Calculated properties

| formula | space group | method | result |
|---|---|---|---|
| La₄YMg₅ | P4/mmm | r²SCAN | bulk resistivity times mean free path along the axis where the product is largest 35.2 ×10⁻¹⁶ Ω m²; transport spin polarization 1 % |
| Cs₂U(BO₃)₂ | R-3m | HSE | theoretical energy band gap 3.05 eV |
| TlOBr | Pmmn | r²SCAN+rVV10 | electron occupation of the 6s subshell per thallium atom 0.9; mean energy of the filled thallium 6s states measured from the valence band edge -5.11 eV; electron occupation of the 6p subshell per thallium atom 0.8; mean energy of the filled thallium 6p states measured from the valence band edge -2.38 eV; electron occupation of the 4p subshell per bromine atom 5.2; mean energy of the filled bromine 4p states measured from the valence band edge -1.23 eV |
| C₃₄H₂₄Cl₂O₆ | P-1 | r²SCAN+rVV10 | NN C–H separation 1.08 Å; NN C–O separation 1.24 Å; distance between nearest carbon atoms 1.37 Å; NN C–Cl separation 1.73 Å |
| La₂Mg₄AgAu | Amm2 | r²SCAN | ΔH_f -0.39 eV atom⁻¹ |
| V₁₂GaSi₃ | Pmmm | r²SCAN | bulk modulus B_0 199 GPa |
| MgTeO₄ | Pnc2 | r²SCAN shifted to the HSE06 gap | zero-frequency electronic refractive index 1.90; optical permittivity ε_opt 3.62; index of refraction at 589 nm 1.94; optical anisotropy Δn in the long-wavelength limit 0.024; Δn(589 nm) 0.018; Abbe number (ν_d) 30 |
| Y6PdSi2 | P-62m | r²SCAN | average net Bader charge per Y atom 1.30 e; average net Bader charge per Pd atom -2.94 e; average net Bader charge per Si atom -2.44 e |